First-principles data

We ran r²SCAN on HSE06 geometries on a Ni_Y center in cubic yttrium sesquioxide (charge -2, spin 1/2, on the Y site with 6 O at a mean 2.28 Å, about C1 symmetry, nucleus: Ni with 3 O at 2.01 to 2.06 Å, part of the defect and with the most spin) (remark: transition-metal guests' couplings missed their lab check; the orbital term is left out, and may be large) and found that its dipolar hyperfine parameter T for ⁶¹Ni (A_∥ = A_iso + 2T) is 68.5 MHz.